Calculated properties

| Compound | System | Functional | Remark | Quadrupole coupling C_Q of ¹⁷O [MHz] | Field-gradient asymmetry η |
|---|---|---|---|---|---|
| low-density a-InGaZnO4 model with ρ = 5.24 g·cm⁻³ | O atom (bonded to 1 In and 2 Ga; to 1 In, 2 Ga and 1 Zn without the defect; 3.62 Å from the defect) at an O vacancy holding one H (charge +1; as H on metal; the missing O was bonded to 2 In and 2 Zn; nearest metals Zn at 1.7 Å, In at 2.3 Å, Zn at 2.4 Å, In at 2.8 Å and Zn at 4.3 Å) | r²SCAN | such values missed their lab check; a learned potential made the glass; includes a lasting rearrangement of the glass | 3.82 | 0.42 |